When the scandium nickel silicide Sc2Ni3Si (space group P6_3/mmc, #194) is calculated with PBEsol, the volume is 13.4 Å³/atom.

When the lead cadmium mercury selenide PbCd2HgSe4 (space group I-42m, #121) is calculated with PBEsol, the bulk modulus is 46 GPa.

We ran PET-MAD-S 1.6 (machine-learned potential) on selenium at the nitrogen position (SeN) (site 1 of 2) in trimagnesium dinitride (space group Ia-3, #206) (1 out of 16) and found that its substitution energy is 0.49 eV.

When the (100) surface of IrGeSe (space group P21) (11.2 Å film) is calculated with HSE06, the ionization energy is 5.13 eV.

When silicon at the oxygen position (SiO) in hexagonal delafossite ScCuO2 (1 out of 16) is calculated with HSE06, the calculated widest gap near the Fermi level is 1.485 eV and the calculated gap between filled and empty levels is 0.461 eV. Experimentally, undoped ScCuO2 (phase not stated) has an optical gap of 3.3 eV.

When a neutral tellurium vacancy (VTe) in Hf3S4Te2 (space group P-3m1, #164) (pure-element reservoirs, 36-atom supercell) is calculated with HSE06+D3(BJ) (remark: doubtful: it includes the strain energy of another functional's geometry), the defect formation energy is 3.49 eV.

When La6AsP2Te3 (space group P-1, #2) is calculated with HSE03, the density of states within about 0.4 eV of the Fermi level is 0.356 states/eV per atom.

When the francium scandium indium chloride Fr2ScInCl6 (space group Fm-3m, #225) is calculated with HSE06, the lattice constant a is 11.14 Å, the density is 3.927 g/cm³, the mean distance to the nearest neighbour is 2.845 Å and the shortest distance between two atoms is 2.496 Å.

When Se substituting for As in In2Ga5As2Sb5 (space group Imm2) (1 in 4) is calculated with r2SCAN, the lattice constant a is 4.371 Å, the lattice constant b is 30.44 Å, the lattice constant c is 6.125 Å, the mean distance from the doped site to its 4 nearest neighbours is 2.665 Å and the change in volume per atom is 1.326 %.

When cobalt at the silver position (CoAg) in silver aluminum disulfide (space group P3m1, #156) (1 out of 9) is calculated with HSE06 (remark: doubtful: it includes the strain energy of another functional's geometry), the substitution energy is 0.01 eV.

When intermetallic Fe4CoNi11 (space group P4/mmm, #123) is calculated with EAM (force field), the bulk modulus is 160 GPa.

We ran r2SCAN on intermetallic Y3Au2Ga (space group P4/mmm, #123) and found that its energy of formation is -0.85 eV/atom.

We ran MACE-MPA-0 (machine-learned potential) on the (110) face of iron chromium selenide FeCr2Se4 (space group C2/m, #12) (t_film = 10.2 Å) and found that its surface energy is 0.51 J/m2.

When a neutral indium vacancy (VIn) in intermetallic ZrIn2Ga (space group P4/mmm, #123) (32-atom supercell) is calculated with LDA, the density of states within about 0.4 eV of the Fermi level is 0.478 states/eV per atom.

We ran PBEsol on the (110) surface of InGaNAs (space group Pmc21) (9.9 Å film) and found that its surface energy is 0.66 J/m2.

When CdZn4S4Se (space group I-4m2, #119) is calculated with r2SCAN+D4, the calculated smallest direct gap is 2.133 eV.